Calculated properties

We ran rev-vdW-DF2//r2SCAN+rVV10 on the reaction H(surface) + HF(g) → F(surface) + H2(g) on 4H-SiC(0001), with one H on each top Si atom, after replacing 6.1 H per nm² by F (0.98 nm² cell) (remark: r2SCAN+rVV10 missed its lab check on metals; on the hexagonally stacked one of this polytype's two terraces) and found that its avg. reaction energy, zero to current coverage is -1.26 eV and its average reaction energy from 3.1 per nm² to this coverage is -1.24 eV.
When the reaction HCl(g) → Cl(surface) + 1/2 H2(g) on Cl/AlN(10-10) with 4.3 Cl atoms nm⁻² adsorbed on the originally clean surface (lateral cell area of 0.93 nm²) is calculated with RPBE//r2SCAN+rVV10 (remark: not checked against measurements; a rebuilt layer, which a real surface needn't reach), the avg. reaction energy, zero to current coverage is -0.71 eV.
When the reaction 1/2 H2(g) → H(surface) on initially unpassivated molybdenum (110) surface with hydrogen adsorbed to an areal density of 3.6 atoms/nm² (lateral cell area of 0.84 nm²) is calculated with rev-vdW-DF2//r2SCAN+rVV10 (remark: r2SCAN+rVV10 missed its lab check), the avg. reaction energy, zero to current coverage is -0.71 eV and the average reaction energy from 1.2 per nm² to this coverage is -0.72 eV.
When the reaction HBr(g) → Br(surface) + 1/2 H2(g) on initially unpassivated copper (110) surface with bromine adsorbed to an areal density of 1.4 atoms/nm² (lateral cell area of 0.72 nm²) is calculated with rev-vdW-DF2//r2SCAN+rVV10 (remark: r2SCAN+rVV10 missed its lab check), the avg. reaction energy, zero to current coverage is -1.56 eV.
When the reaction 1/2 H2(g) → H(surface) on monolayer H-terminated Si(110) (one H per top Si atom) after uptake of a further 6.4 H atoms per nm² (lateral cell area of 1.25 nm²) is calculated with rev-vdW-DF2//r2SCAN+rVV10 (remark: r2SCAN+rVV10 missed its lab check on metals; a rebuilt layer, which a real surface needn't reach), the avg. reaction energy, zero to current coverage is 0.07 eV and the average reaction energy from 4.8 per nm² to this coverage is 0.03 eV.
We ran HSE06//r2SCAN+rVV10 on the reaction HCl(g) → Cl(surface) + 1/2 H2(g) on Cl-covered Ge(100) at 4.7 Cl atoms/nm², starting from the clean p(2×2) buckled-dimer surface (lateral cell area of 1.28 nm²) (remark: r2SCAN+rVV10 missed its lab check on metals) and found that its avg. reaction energy, zero to current coverage is -1.08 eV.
When the reaction I(g) → I(surface) on initially unpassivated aluminum (111) surface with iodine adsorbed to an areal density of 4.8 atoms/nm² (lateral cell area of 0.83 nm²) is calculated with RPBE//r2SCAN+rVV10 (remark: r2SCAN+rVV10 missed its lab check), the avg. reaction energy, zero to current coverage is -1.96 eV.
We ran RPBE//r2SCAN+rVV10 on the reaction NH2(surface) + 1/2 Br2(g) → Br(surface) + 1/2 N2(g) + H2(g) on β-Si3N4(0001) with 6.0 NH2 and 6.0 NH per nm², after replacing 4.0 NH2 per nm² by Br (1.50 nm² cell) (remark: not checked against measurements) and found that its avg. reaction energy, zero to current coverage is 0.00 eV.
When the reaction HCl(g) → HCl(surface, split or whole) on rearranged OH-terminated amorphous SiO2 after adsorption of 2.8 HCl/nm² (lateral cell area of 1.45 nm²) is calculated with RPA@PBEsol//r2SCAN+rVV10 (remark: not checked against measurements; a rebuilt layer, which a real surface needn't reach; one patch of a glass that a learned potential made), the avg. reaction energy, zero to current coverage is -0.36 eV.
We ran RPBE//r2SCAN+rVV10 on the reaction OH(surface) + 1/2 F2(g) → F(surface) + 1/2 O2(g) + 1/2 H2(g) on hydroxylated wurtzite ZnO(0001) (5.6 bridging OH nm⁻²) after F substitution of 0.9 OH nm⁻² (lateral cell area of 1.08 nm²) (remark: not checked against measurements; the polar slab has an unscreened field) and found that its avg. reaction energy, zero to current coverage is -0.78 eV.
When the reaction Cl(g) → Cl(surface) on Ir(111), with a quarter layer of O in fcc hollows (2×2), after adsorbing 11.8 Cl per nm² (lateral cell area of 1.02 nm²) is calculated with rev-vdW-DF2//r2SCAN+rVV10 (remark: r2SCAN+rVV10 missed its lab check; a rebuilt layer, which a real surface needn't reach; r2SCAN+rVV10's magnetism here may be an artefact), the avg. reaction energy, zero to current coverage is -2.40 eV.
When the reaction 1/2 Br2(g) → Br(surface) on initially bare Si0.5Ge0.5(100), with buckled dimers (p(2×2)), after adsorbing 3.3 Br per nm² (lateral cell area of 1.23 nm²) is calculated with (RPA+rSE)@PBEsol//r2SCAN+rVV10 (remark: r2SCAN+rVV10 missed its lab check on metals; one random arrangement of the alloy), the avg. reaction energy, zero to current coverage is -2.19 eV.